Computed values

Task: estimate the r2SCAN+rVV10 result for C2O2F6 (#5).
Answer: magnetic moment 0.00 μ_B/atom